Task: estimate the r2SCAN+rVV10 result for a Si DB backed by three C atoms near the interface of SiO2 with the polar faces of 4H-SiC, interface model 3 (0.6 Å into the 4H-SiC from interface 1, the Si face, (0001), of 4H-SiC against SiO2, total charge 0, reaction: Si• + NH3 → Si-NH2 + H) (remark: one path at one site in one model; the bonds that change differ from those named; the released atom ends up bonded, not free; not checked against measurements).
Answer: energy barrier from the initial state to the transition state 0.65 eV, activation energy for the reverse reaction, E_a,r 1.66 eV and ΔE = E_final − E_initial -1.01 eV

Q: What does r2SCAN+rVV10 give for an O vacancy near the interface of HfO2/SiO2 on Si0.75Ge0.25(001) strained to Si (0.7 Å into the amorphous SiO2 from interface 1, the upper (001) face of Si0.75Ge0.25 against SiO2, total charge 0, reaction: Si-Si + H2O → Si-OH + H-Si) (remark: one path at one site in one model; not checked against measurements)?
A: The energy barrier from the initial state to the transition state is 0.68 eV, the activation energy for the reverse reaction, E_a,r is 2.14 eV and the ΔE = E_final − E_initial is -1.46 eV.